{"formula": "Ca5Ge3O", "sg": "I4/mcm", "xc": "DFT (r2SCAN)", "PDOS(EF) of calcium 3d orbitals per eV per atom of Ca": 0.053, "PDOS(EF) of germanium 4s orbitals per eV per atom of Ge": 0.001, "PDOS(EF) of germanium 4p orbitals per eV per atom of Ge": 0.20, "PDOS(EF) of oxygen 2p orbitals per eV per atom of O": 0.006}